r²SCAN predicts that Cl on O's site next to Ta on Zr's site in monoclinic ZrO2 (P21/c) (charge -2, on the O site with 3 Zr at 2.05 to 2.16 Å) (remark: such values missed their lab check) has an O 1s binding energy shift relative to defect-free bulk in the initial-state approximation (single atom 4.7 Å from the defect centre) of -0.49 eV. optB88-vdW//rev-vdW-DF2 gives the reaction CH3CHCH* → CH3CCH* + H* on Al-terminated Ni2Al3(10-11) (remark: not checked against measurements) a reaction energy E$_{rxn}$, non-interacting separate adsorbates of -0.39 eV. DD-PBE0 gives substitutional F at the O site in a-InGaZnO with In:Ga:Zn = 2:1:3 (at an O site originally bonded to Zn at 1.89 Å, In at 2.05 Å, In at 2.12 Å) (remark: a learned potential made the glass; not checked against measurements; one site in one model) a Fermi level, counted upwards from the conduction band minimum, at which the ion takes two electrons and parts into a neutral O vacancy and a distant ion (charge +1) of 0.65 eV. r²SCAN predicts that a Zn atom (bonded to 4 O; 2.71 Å from the defect) at interstitial H (charge -1; as H on metal; nearest metals Zn at 1.7 Å, Zn at 1.8 Å, Zn at 2.2 Å, Zn at 2.7 Å and Zn at 2.7 Å) in amorphous indium-zinc oxide (1:5 In:Zn) (remark: not checked against measurements; a learned potential made the glass; usually not the lowest form at this charge; without the cell's charged background, about 0.2 eV higher per unit of positive charge; with the core hole its sign may differ) has an initial-state ΔBE(Zn 1s) vs. the Zn mean in the defect-free film of -0.01 eV and a Zn 1s binding energy shift in the initial-state approximation, relative to the same atom without the defect of -0.18 eV. PBE0-D3(BJ)/SMD//B3LYP-D4 gives the aqueous cleavage of the Si-O bond of Si(CH=CH2)(CH3)2-OSiH3 (a cluster model of a silylated oxide or low-k film) by F⁻ (3 further explicit waters, etchant at 1 mol/L, associative path) (remark: this method missed its lab check; the change with temperature is unreliable) a log₁₀(k$_{TST}$/s⁻¹) per bond (80 °C, [etchant] = 1 M) of -2.6. PBEsol ΔSCF on r2SCAN+rVV10 geometries predicts that a Cl atom (bonded to Al of the surface) of reacted SiMe3Cl (split into C3H9Si (on O) and Cl (on Al)) on bare amorphous Al2O3 (coverage 0.90 per nm²) (remark: its lab check passed, but had no case like this; one small patch, and a learned potential made the glass; other products may be lower) has an E$_B$(Cl 2p3/2) (adsorbate-free surface E$_{vac}$ = 0, calibrated to one experimental line) of 204.41 eV. PBEsol on HSE06 geometries gives a H interstitial adjacent to a substitutional Mg impurity in carbon (Fd$\bar{3}$m) (charge 0, spin 1/2, about Cs symmetry, nucleus: Mg with 1 H at 1.56 Å and 10 C at 1.80 to 2.49 Å, part of the defect, 1.8 Å from the atom with the most spin) a Voronoi spin population of the atom of 0.054 electrons. r²SCAN gives an In atom (bonded to 4 O at 2.04 to 2.12 Å) (the higher in coupling of 2 such) in In$_2$O$_3$ in the amorphous phase (defect-free, quenched sample 7) (remark: such values missed their lab check, which had only other elements; a learned potential made the glass) a C_Q (e²qQ/h) of ¹¹⁵In of 259 MHz and an electric-field-gradient (EFG) asymmetry η of 0.79. PBE0-D4//rev-vdW-DF2 predicts that solid Cr(C7H5F3)(CO)3 (C7H5F3 has SMILES FC(F)(F)c1ccccc1) (molecular crystal, space group P21/c, 4 formula units per primitive cell) (remark: the same calculation in rev-vdW-DF2 missed its lab check on differences between like compounds; a free molecule wasn't fully relaxed) has an E$_{sub}$ (no ZPE or thermal corrections) of 95.9 kJ/mol, a Δ$_{sub}$H at 298 K of 89.8 kJ/mol and a static sublimation energy (D4 dispersion term only) of 86.2 kJ/mol. HSE06 on r2SCAN geometries predicts that a Ga atom (bonded to 5 O at 1.88 to 2.25 Å) in amorphous Ga2O3 (defect-free, quenched sample 8) (remark: such values missed their lab check; a learned potential made the glass) has a quadrupole interaction constant C_Q of the ⁷¹Ga nucleus of 23.2 MHz. harmonic transition-state theory on optB88-vdW//rev-vdW-DF2 predicts that Ir(acac)3* → Ir(acac)2* + acac* on Al-precovered Ir(211) (4.4 Al/nm²) (1.82 nm² cell, acac: acetylacetonate) (remark: the same calculation in rev-vdW-DF2 missed its lab check on clean surfaces' barriers; DFT didn't follow the whole path; may be too fast, as any rise to the separated fragments isn't counted) has a log10 of the forward rate coefficient in s⁻¹ at 200 °C of 6.2, a log10 of the forward rate coefficient in s⁻¹ at 300 °C of 7.9, a log10 of the forward rate coefficient in s⁻¹ at 400 °C of 9.1 and a log10 of the reaction probability per incident gas molecule at 300 °C of 0.0. PBEsol on HSE06 geometries predicts that a substitutional Nb impurity at the Hf site adjacent to a substitutional Ca impurity at the Hf site in baddeleyite-type hafnium oxide (charge 0, spin 1/2, about C1 symmetry, nucleus: Ca with 7 O at 2.21 to 2.40 Å, part of the defect, 2.27 Å from the atom with the most spin) (remark: this charge is never the stable one) has a calcium-43 NQCC of -1.52 MHz and a Voronoi spin population of the atom of -0.001 electrons. PBEsol ΔSCF on r2SCAN+rVV10 geometries predicts that a surface In atom (bonded to 3 As, and to N of the adsorbate; 0.2 Å below the adsorbate-free surface's top heavy atom) beside the adsorbed product of the step NH3 → NH2* + H* (NH3 dissociates at a bond to H) on clean InAs(110) surface (coverage 0.64 per nm²) (remark: its lab check passed, but had no case like this; its calibration, in a metal, may not carry over; the product may have lower forms) has an E$_B$(In 3d5/2) (adsorbate-free surface E$_{vac}$ = 0, calibrated to one experimental line) of 448.67 eV. r²SCAN predicts that $\mathrm{Ir_{i}}$ migration in Al1 C1 Ta2 (P6$_3$/mmc) has a transition-state iridium magnetic moment of 0 μ_B, a transition-state relaxation volume of 14.0 Å3, a closest Ir-Al contact in the saddle-point configuration of 2.31 angstrom and a closest Ir-Ta contact in the saddle-point configuration of 2.55 angstrom. r2SCAN+rVV10 predicts that the band of the antisymmetric C-H stretch of CH3 bonded to Hf (2 modes per cell) at the reacting site after the step O-H* + Hf(MeCp)2Me(OMe) → O-Hf(MeCp)2Me* + MeOH on α-cristobalite SiO$_2$(101) with a single-silanol density of 4.9 nm⁻² (1.6 nm² cell) (remark: the product may have lower forms) has a bond length averaged over the stretching bonds of 1.097 angstrom and a Cartesian interatomic force constant along the bond of 29.5 eV/Å². GGA-PBEsol gives the band of the antisymmetric Ga-N stretch of N bonded to three Ga and Mo (the highest in wavenumber of 3 such; one mode per cell) at the reacting site after the step MoO2Cl2 → MoO2Cl* + Cl* on bare GaN(10-10) (1.0 nm² cell) (remark: not checked against measurements; the product may have lower forms; rough, from few k-points) an in-plane IR intensity per cell (x + y) of 600 km/mol. one-shot HSE06 on r2SCAN+rVV10 orbitals and geometries predicts that free-standing TiO$_2$(110) (α-PbO$_2$-type parent phase, Pbcn, No. 60, thickness of 4 cation layers) (indexed on a 4.5 × 5.5 × 4.9 Å cell, with 3 H2O taken up on each face per 35 Å² cell) (remark: not checked against measurements; some molecules are loosely bound and turn easily; sensitive to the arrangement of H; one-shot gaps come out too wide in this compound; the k-mesh can miss a band edge) has a χ (face with higher E$_{vac}$) of 3.26 eV, an electron affinity (EA) on the lower-vacuum-level side of 2.85 eV and a calculated bandgap (counting any surface states) of 4.78 eV. r²SCAN predicts that a substitutional Ga impurity at the Si site adjacent to a substitutional B impurity at the Si site in 4H-silicon carbide (P6$_3$mc) (4H polytype, charge -1, C1 symmetry, local vibrational mode: the 3rd highest of 3, in a phonon gap) has a mode KE fraction on one C (1.68 Å from defect B) of 0.32, a mode kinetic energy fraction on the defect B of 0.16, a mode KE fraction on one C (1.85 Å from defect B) of 0.13, a fraction of the mode's kinetic energy on a nearby Si atom of 0.07, a mode KE fraction on one C (1.76 Å from defect B) of 0.03 and a mode KE fraction on one C (1.75 Å from defect B) of 0.02. B2GP-PLYP-D3(BJ)//ωB97X-D3(BJ) predicts that the gas-phase ion-pair formation e⁻ + AsMe2(NiPr2) → AsMe2⁻ + NiPr2⁺ (rearranged) + e⁻ (remark: not checked against measurements) has an E$_{th}$ (thermochemical, 0 K) of 6.36 eV. RPBE predicts that a single Mo adatom at a close-packed step on vicinal Nb(110) (remark: the same calculation in r2SCAN+rVV10 missed its lab check on barriers; the adatom is metastable, as it's lower once it enters or rearranges the surface; the slab's magnetism may be an artefact) has an E$_a$ for hopping on the upper terrace of 0.346 eV, a step-edge diffusion barrier (hopping along the step's foot) of 0.376 eV, an energy barrier for an adatom at the upper step edge to hop down to the lower terrace of 1.527 eV, a ΔE$_{ES}$ for the hopping mechanism, E$_{TS}$(descent) − E$_{TS}$(terrace) of 0.977 eV, a step-down diffusion barrier via atomic exchange, relative to the upper-edge site of 0.254 eV and an ES barrier for descent by exchange, E$_{saddle}$(step) − E$_{saddle}$(terrace) of -0.297 eV. rev-vdW-DF2 gives CH$_2$CH on the mixed aluminum/ruthenium-terminated RuAl (110) surface (remark: some starts fell apart, so it may be short-lived) a q$_{Bader}$(ads) of -0.69 e, an adsorption-induced work function shift Δφ for a surface area of 1.01 nm² per adsorbate of -0.18 eV and a highest harmonic vibrational frequency of the adsorbate of 3034 cm-1. r²SCAN predicts that Pb on Zn's site in wurtzite ZnO (P63mc) (neutral) has an on-site spring constant k$_{min}$ of lead in the most compliant direction of 11.6 eV/Å², an intermediate principal on-site spring constant k$_{mid}$ of lead of 12.0 eV/Å² and a Pb self-force constant along the stiffest principal axis of 12.0 eV/Å². RPBE//r2SCAN+rVV10 predicts that SnO$_2$(110) (rutile, initially clean) following 1:2 O-to-F exchange of 2.3 O/nm² (1.29 nm² cell) (remark: sensitive to the slab's thickness) has a vacuum-level shift ΔE$_{vac}$ from the unmodified surface, with the slab-interior potential as reference of 0.86 eV. rev-vdW-DF2 predicts that BH$_2$ on Mo(110) with 2.7 preadsorbed N(CH$_3$)$_2$ per nm² (1.12 nm² cell) has a q$_{Bader}$(ads) of -0.75 e, an adsorbate-induced work function change of -0.03 eV and a highest harmonic vibrational frequency of the adsorbate of 2257 cm-1.